DFT results

compound & space group & method & surface energy [J/m2] \\
\hline
(11-23)-oriented BiO$_6$SbSc$_2$ surface & R3 & r2SCAN & 0.94 \\
(01-12)-oriented GeMg$_2$O$_6$Ti surface & R3 & r2SCAN & 1.39 \\